DFT results

- Ag₂MnBr₆ (space group Pnnm, orthorhombic): r²SCAN+U+rVV10 electrons per atom (filled shells, Ag 4d) 9.7, band centre from the Fermi level (filled shells, Ag 4d) -3.35 eV, electrons per atom (filled shells, Mn 3d) 5.2, band centre from the Fermi level (filled shells, Mn 3d) -3.71 eV, electrons per atom (filled shells, Br 4p) 5.4, band centre from the Fermi level (filled shells, Br 4p) -2.36 eV
- CsSmSe₄ (space group P4/nbm, tetragonal): r²SCAN+rVV10 electron effective mass 0.49 electron masses
- Cs₃ZnF₆ (space group C2/m, monoclinic): r2SCAN magnetisation 0.056 T, spin polarisation at Fermi level -100 %
- La₂NiGe₃ (space group Fmmm, orthorhombic): r2SCAN electrons per atom (filled shells, Ge 4s) 1.3, band centre from the Fermi level (filled shells, Ge 4s) -8.79 eV, electrons per atom (filled shells, Ge 4p) 2.9, band centre from the Fermi level (filled shells, Ge 4p) -2.83 eV